Crystal & Case & Functional & Remark & Kinetic energy of the SO3 along the normal (at 19.75 fs) [eV] & Kinetic energy of the SO3 along the normal (at 43.72 fs) [eV] & Kinetic energy of the SO3 along the normal (at 79.5 fs) [eV] & Kinetic energy of the SO3 along the normal (at 118.5 fs) [eV] & Kinetic energy of the SO3 along the normal (at 160.49 fs) [eV] \\
\hline
monolayer MoS2 with 5.7 O per nm² added & recoil ejection of SO3 from the surface, kick along the outward normal to the group SO3 as a whole with ligands that it shared with its neighbours, which has 1 S-Mo, 1 S-O and 1 O-Mo bonds to the surface and whose S lies 1.18 Å below the highest atom, 1.40 nm² cell at 0 K, one trajectory after a recoil of 3.903 eV & r2SCAN molecular dynamics & may be off, as the trajectory didn't conserve energy well & 2.20 & 1.15 & 0.63 & 0.73 & 0.59 \\